Calculations on the reaction Zr(HCOO)* + 3 F* → Zr vacancy + ZrF3(HCOO)(g) at a top Zr atom (originally bonded to 6 F) on (1̄11)-oriented β-ZrF₄ surface (in-plane supercell area: 1.80 nm2) with r2SCAN+rVV10 (remark: not checked against measurements) yield an etch product desorption energy of 2.90 eV.
With r2SCAN+rVV10//rev-vdW-DF2, we obtain for solid Hf(C7H7)(C5H5) (C7H7 has SMILES C1=CC=C[CH-]C=C1) (molecular crystal, space group Pnma, 4 formula units per primitive cell, hypothetical packing copied from the Zr analogue) (remark: the same calculation in rev-vdW-DF2 missed its lab check on differences between like compounds) an E_sub (no ZPE or thermal corrections) of 113.8 kJ/mol and a molar sublimation enthalpy Δ_subH_m(298 K) of 107.8 kJ/mol.
Calculations on Be/Sn co-substituted wurtzite GaN with cation-site fractions of 4.17% Be and 4.17% Sn (zero stress, single Ga₄₄Be₂Sn₂N₄₈ SQS, monodomain state) with DFT (LDA) (remark: the same calculation in r2SCAN+rVV10 missed its lab check) yield a piezoelectric coefficient d33 of 2.8 pm/V, a piezoelectric coefficient d31 of -1.5 pm/V, a piezoelectric coefficient d15 of -3.4 pm/V and a d33,f (clamped film, along c) of 2.06 pm/V.
With HSE06 on r2SCAN geometries, we obtain for an In atom (bonded to 4 O; to 5 O without the defect; 1.77 Å from the defect) at an O vacancy holding one H (charge -1; as H on metal; the missing O was bonded to 1 In and 3 Zn; nearest metals In at 1.6 Å, In at 1.8 Å, Zn at 2.0 Å, Zn at 3.6 Å and In at 3.9 Å) in a-InGaZnO₄ model prepared by cooling at 270 K/ps (remark: such values missed their lab check, which had only other elements; a learned potential made the glass; metals trap two of the electrons, and in HSE06 such forms are almost never as stable as charge +1; includes a lasting rearrangement of the glass) a ¹¹⁵In NMR quadrupolar coupling parameter C_Q of -233 MHz.
With HSE06-D3//r2SCAN+rVV10, we obtain for NO adsorbate on a bare m-HfO₂(1̄11) slab (associative (non-dissociative) adsorption at 0.76 nm⁻²) (remark: not checked against measurements) an adsorption energy, negative when adsorption is favourable of -0.45 eV.
Calculations on the Ti-C pair (Ti on Al's site and interstitial C) in CuAl2 (I4/mcm) (θ phase structure, 96-site supercell, 4.03 Å apart, sharing no host neighbours, C beside 4 Al) with RPBE on rescaled r2SCAN geometries (remark: not checked against measurements; the interaction reaches far, so further shells and periodic images may matter) yield a binding energy (positive for attraction) of -0.222 eV.
Calculations on the gas-phase dissociation Ir(NMe2) → Ir + NMe2 with ωB97M-V//ωB97X-D3(BJ) (remark: not checked against measurements) yield a bond strength (BDE, 0 K) of 2.74 eV.
With B2GP-PLYP-D3(BJ)//ωB97X-D3(BJ), we obtain for gaseous AlMeBr (name: bromo(methyl)aluminium) an adiabatic IP of 6.81 eV.
With r2SCAN with semicore states, we obtain for a Ga atom (bonded to 4 O at 1.82 to 1.88 Å) in amorphous mixed oxide of indium, gallium and zinc in the atomic proportions 2:2:1 (pristine structure from quench run 7) (remark: such values missed their lab check; a learned potential made the glass) a ⁷¹Ga QCC (C_Q) of 17.9 MHz.
With harmonic transition-state theory on RPBE//rev-vdW-DF2, we obtain for the elementary step CH₃CC* + * → CH₂CC* + H* on RuAl(100) with Al termination a log10 of the forward rate constant in s⁻¹ at 200 °C of -5.4, a log10 of the forward rate constant in s⁻¹ at 300 °C of -2.4, a log10 of the forward rate constant in s⁻¹ at 400 °C of -0.3 and a base-10 logarithm of the per-site reverse rate constant in s⁻¹ at 300 °C and unit coverages of 0.9.
Calculations on the initial uptake of tricarbonyl(trimethylenemethane)ruthenium after the inhibitor butanal (100 Pa; a full layer wherever it stays) on adsorbate-free Ru(0001) against model SiOCH (methylated a-SiO₂, 2.8 Si-bound CH₃ and 1.4 OH per square nanometre) (precursor supplied at 10 Pa) with transition-state theory on optB88-vdW//r2SCAN+rVV10 (no better than guessing on published processes) (remark: r2SCAN+rVV10 missed its lab check on sticking probabilities; first steps on ideal surfaces, not a film's selectivity; one patch of a glass that a learned potential made; the limits are for a further step that takes 1 s or no time; the slab may have a lower form; this approach missed its lab check on selectivity; uptake on Ru(0001) may be too high; uptake on SiOCH may be too low) yield a lower limit of log10 of the uptake-rate ratio Ru(0001)/SiOCH at 250 °C of -1.1, a lower limit of log10 of the uptake-rate ratio Ru(0001)/SiOCH at 350 °C of -1.0, an upper bound on log10 of the uptake-rate ratio, Ru(0001) to SiOCH, at 250 °C of 0.5 and an upper bound on log10 of the uptake-rate ratio, Ru(0001) to SiOCH, at 350 °C of 2.5.
With transition-state theory on ωB97M-V//r2SCAN+rVV10, we obtain for tricarbonyl(trimethylenemethane)ruthenium adsorbed on a full inhibitor layer of 1,2,4-triazole (bound by triazole + OH* → C2H2N3* + H2O; 3.4 per nm²), less one molecule per cell, on amorphous SiO2 with 4.1 OH per nm² (1.45 nm² cell, gas at 10 Pa) (remark: not checked against measurements; one patch of a glass that a learned potential made; the slab has a lower form; with estimated vibrations) a log10 θ_eq of the intact molecule at 250 °C, neglecting reactions of -7.8.
With DFT-r2SCAN, we obtain for an O atom (neighbours Zn at 1.94 Å (which has 3 O), Zn at 1.94 Å (4 O), Zn at 2.01 Å (5 O), Zn at 2.18 Å (5 O); 2.71 Å from the defect) at an O vacancy holding two H (charge +1; as two H on metals; the missing O was bonded to 1 In and 3 Zn; nearest metals Zn at 1.9 Å, Zn at 2.1 Å, Zn at 2.2 Å, In at 2.4 Å and Zn at 3.0 Å) in a-InZnO (In:Zn = 1:3) (remark: a learned potential made the glass; the structure isn't a minimum in HSE06; this form is never the stable one in HSE06) an isotropic component of the ¹⁷O hyperfine tensor of -8.0 MHz, a ¹⁷O hyperfine principal value (smallest in magnitude) of 4.1 MHz, an intermediate-magnitude principal value of the ¹⁷O hyperfine tensor of 4.4 MHz and a ¹⁷O HFC tensor principal value of greatest magnitude of -32.4 MHz.
With harmonic transition-state theory on rev-vdW-DF2, we obtain for the dissociation of adsorbed BN into adsorbed B and N on the Al-terminated γ-TiAl(110) surface (remark: this method missed its lab check on barriers) a log10 of the forward rate constant in s⁻¹ at 200 °C of 4.9, a log10 of the forward rate constant in s⁻¹ at 300 °C of 6.4, a log10 of the forward rate constant in s⁻¹ at 400 °C of 7.4 and a base-10 logarithm of the per-site reverse rate constant in s⁻¹ at 300 °C and unit coverages of 4.8.
Calculations on the gas-phase dissociative electron attachment e⁻ + AlMe3(NMe3) → AlMe3⁻ + NMe3 with B2GP-PLYP-D3(BJ)//ωB97X-D3(BJ) (remark: not checked against measurements) yield a 0 K thermochemical threshold energy of 1.31 eV.
Calculations on an intermediate of the gas-phase ligand exchange Al(CH3)2Cl + Al(C2H5)3 → Al(C2H5)(CH3)Cl + Al(C2H5)2(CH3) (singlet, with both the old and the new bonds) with PW6B95-D3(BJ)//ωB97X-D3(BJ) (remark: not checked against measurements) yield a relative enthalpy at 298 K (vs. separated reactants) of -96.5 kJ/mol.
With harmonic transition-state theory on optB88-vdW//rev-vdW-DF2, we obtain for CF₃C(O)O(a) → CF₃CO(a) + O(a) on the Ir(111) facet (remark: the same calculation in rev-vdW-DF2 missed its lab check on barriers) a log10 of the forward rate constant in s⁻¹ at 200 °C of 0.3, a log10 of the forward rate constant in s⁻¹ at 300 °C of 2.4, a log10 of the forward rate constant in s⁻¹ at 400 °C of 4.0 and a base-10 logarithm of the per-site reverse rate constant in s⁻¹ at 300 °C and unit coverages of 5.1.
With r2SCAN+rVV10, we obtain for a Pca2_1 Hf₀.₅Zr₀.₅O₂ (111) slab in vacuum (5 cation layers) (polar axis c, Hf and Zr in alternate planes, with 1 × (O replaced by N on the positive face and O replaced by F on the negative face) per 45 Å² cell) (remark: not checked against measurements; the k-mesh can miss a band edge) an electron affinity from the bulk CBM at the positive polar surface of 2.35 eV and an EA (bulk band edge, negative polar face) of 2.61 eV.
Calculations on heavily doped β-Ga₂O₃ (C2/m) in which Cl occupies 1.67% of the O positions (N_Cl = 9.5×10²⁰ cm⁻³) (periodic array of neutral dopants, site beside 3 Ga (1 of them tetrahedral), at the undoped r2SCAN lattice, no spin-orbit coupling) with LAK on r2SCAN geometries (remark: not checked against measurements) yield a relative band velocity at E_F (doped/undoped, with the dopant-array band-folding correction) of 0.99, a spectral weight retained by the unfolded band at E_F of 98 %, a contribution of chlorine orbitals to the band on the Fermi surface (FS) of 0.9 % and a fraction of the band on the replaced host atom prior to doping, at the Fermi surface of 0.8 %.
With r2SCAN+rVV10//rev-vdW-DF2, we obtain for SiF3 adsorbed on W(110) (remark: the same calculation in rev-vdW-DF2 missed its lab check) a formation energy taking HF(g), SiH₄(g) and H₂(g) as reference states of -5.52 eV.
Calculations on a Ga atom (neighbours O at 1.79, 1.84, 1.86 and 1.87 Å; nearest metal Ga at 2.90 Å) in amorphous mixed oxide of indium, gallium and zinc in the atomic proportions 1:3:2 (pristine structure from quench run 2) with LAK ΔSCF on r2SCAN geometries (remark: not checked against measurements; a learned potential made the glass) yield a ΔBE(Ga 2p) relative to the Ga mean in the defect-free film of 0.33 eV.
With DD-r2SCAN, we obtain for a Li-for-Ga substitution (LiGa) in zinc-blende gallium monoarsenide (F4̄3m, #216) (minimum-energy configuration at every charge state) a relaxation volume for q = -2, E_F at the VBM of 0.2 Å3, a relaxation volume for q = -2, E_F at the CBM of -36.3 Å3, a dΔE_f/dε for (001) in-plane biaxial strain (positive in tension), q = -2, ε_F = 0 at the VBM of -1 meV/% and a first derivative of the defect formation energy with respect to tensile strain, [110] uniaxial stress, q = -2, Fermi level pinned at the top of the valence band of 0 meV/%.
Calculations on the aqueous conversion of [Co(HPO4)(H2O)5]⁺ (octahedral, singlet, ligand bound by 1 phosphoryl O, protonated at phosphoryl O) to [Co(H2PO4)(OH)(H2O)4]⁺ (octahedral, quintet, ligand bound by 1 phosphoryl O, protonated at phosphoryl O ×2) (balanced by liquid water; ligand, in any protonation state: phosphate) with ωB97M-V/SMD//B3LYP-D4 with no outer waters (remark: not checked against measurements) yield a standard Gibbs energy change at 25 °C of 10.9 kJ/mol.
With r2SCAN with HSE06 band edges, we obtain for Nb on a lattice site (NbGe) in α-germanium (remark: an unsure finite-size correction; spin-orbit coupling matters here, and is left out; less sure for a partly filled d or f shell; this method missed its lab check) an E(+/0) - E_VBM of 0.19 eV and an E_CBM - E(+/0) of 0.57 eV.
Calculations on the C + I⁻ dissociation channel of gas-phase CI⁻ with ωB97M-V//ωB97X-D3(BJ) (remark: not checked against measurements) yield a D(0 K) of 1.39 eV.
Calculations on substitutional Si on the Ni sublattice at the Σ9 (221)/[11̄0] STGB in CsCl-type NiAl (0.74 nm² per solute atom) with DFT-PBEsol (remark: not checked against measurements; the cut leaves faces that lie above the crystal's plain ones) yield a Rice-Wang ΔW_sep per solute, most favorable free-surface site on either side of the fracture (< 0 embrittling) of -1.07 eV.
Calculations on Cu on Pb's site in Pb2ZrTiO6 (R3m) (on the 3a site with 9 O neighbours at a mean 2.77 Å) with r2SCAN with HSE06 band edges (remark: a charge may not be stable; this method missed its lab check on levels) yield a zero-phonon energy for hole capture at a centre of charge -1 of 2.16 eV, a relaxation energy E_rel (hole capture, initial charge -1) of 1.32 eV, an average phonon energy ⟨ħω⟩ for hole trapping at a defect of charge -1 of 39 meV, a Huang–Rhys factor (lower bound) for hole capture in the -1 charge state of 34.1, a classical NMP hole-capture barrier (initial charge state -1) of 0.13 eV and a PL band width W(300 K) for hole capture by the -1 state of 0.67 eV.
With DFT-r2SCAN, we obtain for an O atom (bonded to 2 In and 1 Ga; 3.18 Å from the defect) at an O vacancy holding one H (charge +1; as H on metal; the missing O was bonded to 2 In and 1 Ga; nearest metals In at 2.0 Å, In at 2.1 Å, Ga at 2.8 Å, In at 3.1 Å and Ga at 3.2 Å) in amorphous In-Ga oxide (In:Ga = 2:1) (remark: not checked against measurements; a learned potential made the glass; includes a lasting rearrangement of the glass; without the cell's charged background, about 0.2 eV higher per unit of positive charge; with the core hole its sign may differ) an initial-state O 1s binding energy relative to the average for oxygen in the defect-free film of -0.58 eV and a change in the atom's initial-state O 1s binding energy on introducing the defect of -0.07 eV.
With ωB97M-V//r2SCAN+rVV10, we obtain for the reaction InBr* + F* + SiBr4(g) → InBr2* + SiFBr3(g) at a top In atom (originally bonded to 3 O and 3 F) on fluorinated bixbyite In2O3(111), with 3.4 F per nm² (1.78 nm² cell) (remark: not checked against measurements; a state may be metastable) a reaction energy for uptake of the ligand of -1.02 eV.
Calculations on a free pair of neutral arsenic and mercury atoms (lowest state found, E(AB) − E(A) − E(B)) with scalar-relativistic Hartree-Fock (remark: not checked against measurements) yield an interaction energy ΔE_int at 2.4 Å of 0.952 eV, an interaction energy ΔE_int at 2.6 Å of 0.574 eV and an interaction energy ΔE_int at 2.8 Å of 0.393 eV.
With HSE06 on r2SCAN+rVV10 geometries, we obtain for B1-phase ZnO with Cd occupying 50% of cation sites (zero external stress, random alloy modelled by one Zn₂₄Cd₂₄O₄₈ SQS) (remark: not checked against measurements; an electronic state is unsure) an E_VBM − E_VBM(wurtzite), aligned at the anions of 0.19 eV and a shift of the conduction band minimum from its wurtzite-phase value, referenced to the anions of 0.02 eV.
Calculations on polar o-HfO₂ co-doped on the cation sublattice with La (12.5%) and Nb (12.5%) (zero external stress, random alloy modelled by one Hf₂₄La₄Nb₄O₆₄ SQS) with r2SCAN+rVV10 yield a mean net Bader charge of La of 2.14 e, a mean net Bader charge of Hf of 2.73 e, a mean net Bader charge of Nb of 2.86 e and a mean net Bader charge of O of -1.34 e.